Simulation summary

Crystal; Symmetry; System; Method; Remark; Result
Ge4C (110); C2/m, No. 12; 10.8 Å thick film; r2SCAN meta-GGA; -; density of states within about 0.2 eV of the Fermi level 0.171 states/eV per atom
YPt2Sn; P63/mmc; -; HSE06 hybrid DFT; -; density of states within about 0.2 eV of the Fermi level 0.360 states/eV per atom
YNi4Ga2Al (11-20); R-3m, No. 166; 8.0 Å thick film; DFT (PBEsol); -; density of states within about 0.2 eV of the Fermi level 0.633 states/eV per atom
IrRh2In4; -; thin film exposing the (10-11) face, around 8 Å in thickness, indices relative to the ordered structure's axes; r2SCAN meta-GGA; -; density of states within about 0.2 eV of the Fermi level 0.615 states/eV per atom
Au2Cu8Ge (110); C2/m, No. 12; 9.6 Å thick film; MS-B86bl; -; density of states within about 0.2 eV of the Fermi level 0.384 states/eV per atom
Sc4Pt2AuAg (11-20); R-3m, No. 166; 9.3 Å thick film; DFT-LDA; -; density of states within about 0.2 eV of the Fermi level 0.859 states/eV per atom
BaMgAg (001); Pnma, No. 62; 13.5 Å thick film; HSE12s; -; density of states within about 0.2 eV of the Fermi level 0.646 states/eV per atom
MoRuAl4 (010); Cmmm, No. 65; 4.2 Å thick film; LDA (VWN); -; density of states within about 0.2 eV of the Fermi level 0.161 states/eV per atom
SmZn2Al2; I4/mmm, No. 139; -; r2SCAN meta-GGA; not the ground state; "density of states within about 0.2 eV of the Fermi level 0.892 states/eV per atom; spin polarisation near the Fermi level 65.01 %; largest spin moment on one atom 5.312 μB"
PdNi5 (11-20); P-6m2, No. 187; 3.8 Å thick film; N12; -; "density of states within about 0.2 eV of the Fermi level 1.417 states/eV per atom; spin polarisation near the Fermi level -72.06 %; largest spin moment on one atom 0.771 μB"
SrAu3 (11-20); R-3m, No. 166; 9.3 Å thick film; r2SCAN meta-GGA; -; density of states within about 0.2 eV of the Fermi level 0.260 states/eV per atom
Hf3Ta2S2Se8; Cm; sheet, 1 layer; r2SCAN+D3(BJ); -; density of states within about 0.2 eV of the Fermi level 0.320 states/eV per atom